First-principles data

compound, symmetry, system, functional, remark, result
monoclinic YLaK2O4, P2/m, +2.25% shear strain between [010] and [001], SevenNet-0 (machine-learned potential), -, strain energy 0.742 meV/atom; shear stress component 0.599 GPa
rhombohedral Zn4BeS3Te2, R3m, -2% biaxial strain in the (10-10) plane, DFT (PBEsol), -, strain energy 6.551 meV/atom; mean in-plane normal stress in the tension-positive convention -2.453 GPa
tetragonal ScBaSiF, P4/nmm, -1.5% biaxial strain in the (100) plane, DFT (PBEsol), -, strain energy 2.976 meV/atom; mean in-plane normal stress in the tension-positive convention -1.335 GPa
rhombohedral AlIn2Y2N5, R-3m, +3% shear strain between [0001] and [11-20], PET-MAD-S 1.6 (machine-learned potential), -, strain energy 3.213 meV/atom; shear stress component 2.762 GPa
tetragonal Al5PSb4, I-4, +1.2% biaxial strain in the (001) plane, LAK, -, strain energy 2.504 meV/atom; mean in-plane normal stress in the tension-positive convention 1.156 GPa
orthorhombic ZnHgBeS3, Imm2, +1.5% biaxial strain in the (100) plane, PET-OMAD-S (machine-learned potential), -, strain energy 3.600 meV/atom; mean in-plane normal stress in the tension-positive convention 2.015 GPa
orthorhombic Ti4N3, Cmmm, -1.5% uniaxial strain along [010], GFN1-xTB (tight binding), -, strain energy 1.399 meV/atom; axial stress under uniaxial loading (tensile positive) -2.018 GPa
trigonal LaH2I, P-3m1, +3.6% shear strain between [11-20] and [0001], PET-MAD-S 1.6+D3(BJ) (machine-learned potential), -, strain energy 0.703 meV/atom; shear stress component 0.286 GPa
orthorhombic BeHgMgS3, Imm2, -4.5% biaxial strain in the (001) plane, PET-OMAD-S (machine-learned potential), -, strain energy 20.50 meV/atom; mean in-plane normal stress in the tension-positive convention -3.779 GPa
TaNb3Mo4, Pmmm, +0.8% uniaxial strain along [010], PET-OMat-S (machine-learned potential), -, strain energy 0.399 meV/atom; axial stress under uniaxial loading (tensile positive) 0.982 GPa
antiperovskite SnSr3O, -, +2.4% biaxial strain in the (001) plane, HSEsol, -, strain energy 11.55 meV/atom; mean in-plane normal stress in the tension-positive convention 2.518 GPa
orthorhombic AlBNP, Pmm2, +1.2% uniaxial strain along [001], PET-MAD-S 1.6 (machine-learned potential), doubtful: it relaxed to a cell whose proportions differ from the given one's by over 8%, strain energy 1.090 meV/atom; axial stress under uniaxial loading (tensile positive) 2.456 GPa
hexagonal BaBr2, P-62m, +1.5% uniaxial strain along [1-100], TM, -, strain energy 0.788 meV/atom; axial stress under uniaxial loading (tensile positive) 0.527 GPa
Ge2N2O, Cmc21, "+3% uniaxial strain along [010], other dimensions held", MACE-MPA-0 (machine-learned potential), -, strain energy 4.853 meV/atom; axial stress under uniaxial loading (tensile positive) 3.736 GPa
orthorhombic SnGeO4, Cmmm, "+3% biaxial strain in the (001) plane, other dimensions held", PET-OMat-S+D3(BJ) (machine-learned potential), -, strain energy 22.57 meV/atom; mean in-plane normal stress in the tension-positive convention 9.933 GPa
zinc-blende BeSe, F-43m, +1.12% shear strain between [001] and [110], GFN1-xTB (tight binding), -, strain energy 0.580 meV/atom; shear stress component 0.983 GPa
IO2F, Cc, +2% biaxial strain in the (010) plane, PBEsol+D3(BJ), doubtful: this method may have relaxed the cell to another structure than the given one, strain energy 2.799 meV/atom; mean in-plane normal stress in the tension-positive convention 1.579 GPa
tetragonal OsNaCsO4, I-4, -1% biaxial strain in the (100) plane, DFT (PBEsol), -, strain energy 0.442 meV/atom; mean in-plane normal stress in the tension-positive convention -0.313 GPa
monoclinic TlK2CsCl4, P2/m, "+2.4% biaxial strain in the (001) plane, other dimensions held", r²SCAN+SOC, -, strain energy 4.482 meV/atom; mean in-plane normal stress in the tension-positive convention 0.825 GPa
orthorhombic perovskite yttrium indate, -, +1.5% biaxial strain in the (001) plane, r²SCAN+D3(BJ)-ATM, -, strain energy 4.908 meV/atom; mean in-plane normal stress in the tension-positive convention 4.007 GPa
orthorhombic Si2CGe, Fmm2, -2.4% uniaxial strain along [001], hybrid DFT (HSE06), -, strain energy 5.561 meV/atom; axial stress under uniaxial loading (tensile positive) -4.481 GPa
trigonal RhLiNa2H6, P-3m1, +0.8% biaxial strain in the (0001) plane, DFT (PBEsol), -, strain energy 0.231 meV/atom; mean in-plane normal stress in the tension-positive convention 0.470 GPa
orthorhombic germanium ditelluride, Fdd2, -1.5% biaxial strain in the (001) plane, DFT (r2SCAN), -, strain energy 1.889 meV/atom; mean in-plane normal stress in the tension-positive convention -0.519 GPa
Ga2Al3As5, Cm, "-2.4% uniaxial strain along [100], other dimensions held", DFT (PBEsol), -, strain energy 5.876 meV/atom; axial stress under uniaxial loading (tensile positive) -3.490 GPa